First-principles data

1. gas-phase reaction e + Co(OAc)2 → Co(OAc)⁻ + OAc (dissociative attachment, rearranged anion): ωB97M-V//ωB97X-D3(BJ) (remark: not checked against measurements) thermochemical threshold energy at 0 K 3.80 eV
2. elementary step Al(CH3CH(CH2)CH3)F2* ⟶ AlF2* + CH3CH(CH2)CH3* on Al/Ir-terminated IrAl(110): harmonic transition-state theory on RPBE//rev-vdW-DF2 (remark: an earlier saddle may be higher; no saddle was found on the path) log10 of the forward rate constant in s⁻¹ (200 °C) 7.7, log10 of the forward rate constant in s⁻¹ (300 °C) 8.8, log10 of the forward rate constant in s⁻¹ (400 °C) 9.5, log10 of the backward rate constant in s⁻¹ (300 °C, per site at unit coverages) 7.6, log10 of the reaction probability per collision from the gas (300 °C) -0.2
3. bilayer of a-ZrO2 on top of a-Al2O3, mean line of the regular O atoms inside the amorphous Al2O3 in a stack: PBEsol ΔSCF on HSE06 geometries (remark: one small model of the interface; includes this model's interface dipole) core-level O 1s binding energy (from the valence band maximum of amorphous ZrO2, calibrated to one measured line) 529.23 eV
4. aqueous [WO(HO2)(H2O2)(O2)(OH)], roughly pentagonal bipyramidal, singlet, ligand bound by 3 O and 2 OH, protonated at O and coordinated O ×2; ligand, in any protonation state: peroxide: ωB97M-V/SMD//B3LYP-D4 with no outer waters intrinsic atomic orbital charge on the most positive H 0.450 e
5. Si + Ir system (two neutral atoms in free space), lowest electronic state found, head-on collision, by centre-of-mass energy: scalar-relativistic r2SCAN (remark: not checked against measurements; lacks spin-orbit coupling, which matters here) distance of closest approach (at 1 eV) 1.611 Å, distance of closest approach (at 3 eV) 1.561 Å, distance of closest approach (at 10 eV) 1.442 Å, distance of closest approach (at 30 eV) 1.266 Å, distance of closest approach (at 100 eV) 1.031 Å, distance of closest approach (at 300 eV) 0.803 Å
6. Rh (Fm-3m), randomly distributed C interstitials, 2.9 per 100 lattice sites: LDA on PBEsol geometries density of states at the Fermi level 1.3 states/(eV atom)
7. thermal Mo ALD on Mo(110) using sequential pulses of CpMo(CO)2(NO), HI and H2, doses: 10 Pa for 2 s then 100 Pa for 10 s then 100 Pa for 10 s, with 5 s purges: a mean-field microkinetic model on r2SCAN+rVV10//rev-vdW-DF2 (worse than guessing on published processes) (remark: this model missed its lab check; the model has no sink for the precursor's carbon, so any that stays limits growth; no growth of Mo, with solid C favoured; that may be false, as this functional puts deposition too far uphill) net Mo growth per cycle (100 °C) 0.00 atoms/nm², net Mo growth per cycle (200 °C) 0.00 atoms/nm², net Mo growth per cycle (300 °C) 0.00 atoms/nm²
8. amorphous In-Ga-Zn oxide (In:Ga:Zn = 1:1:2), Zn atom (bonded to 4 O; 3.62 Å from the defect) at interstitial H (charge -1; as H on metal; nearest metals Zn at 1.8 Å, In at 1.9 Å, Zn at 2.9 Å, Ga at 3.0 Å and Zn at 3.2 Å): HSE06 on r2SCAN geometries (remark: such values missed their lab check; a learned potential made the glass; usually not the lowest form at this charge) quadrupole coupling C_Q of ⁶⁷Zn 27.7 MHz